{"compound": "In4S2Te3Se", "space_group": "P1, no. 1", "system": "under biaxial strain of +1% in the (010) plane", "method": "DD-RSH-CAM", "calculated minimum direct band gap [eV]": 2.174}
{"compound": "Cd2Cl3Br", "space_group": "Pmm2, no. 25", "method": "TPSSh", "calculated minimum direct band gap [eV]": 3.643}
{"compound": "Ba2Cd2P2O", "space_group": "I4/mmm, no. 139", "method": "HSE06", "volume per atom [Å³/atom]": 25}
{"compound": "CsTe", "space_group": "Pbam, no. 55", "method": "r2SCAN", "static εr": 8}
{"compound": "VNbC2", "space_group": "Pmm2", "method": "PBEsol", "enthalpy of formation [eV atom⁻¹]": -0.1}
{"compound": "MgCdO2", "space_group": "R-3m, no. 166", "system": "under biaxial strain of +1% in the (0001) plane", "method": "LDA", "total energy per atom referenced to zero strain [meV per atom]": 2.011, "mean biaxial stress (tension positive) [GPa]": 2.926}
{"compound": "Mg4ZnCdS6", "space_group": "C2/m, no. 12", "method": "HSE06", "calculated minimum direct band gap [eV]": 2.662}
{"compound": "L21 TiCu2Al", "system": "under biaxial strain of -0.8% in the (001) plane", "method": "LDA", "lowest q = 0 optical phonon frequency ν_opt (minus sign if imaginary) [cm^-1]": 147.4}